DFT results

| Crystal | Space group | Case | Method | E_vac − EF [eV] |
|---|---|---|---|---|
| LaCa4Se5(001) surface | I4/mmm | film 14.8 angstroms in thickness | DFT-PBEsol | 2.8 |
| Al2ZnBa2(010) surface | Immm | film 13.7 angstroms in thickness | DFT-r2SCAN | 3.1 |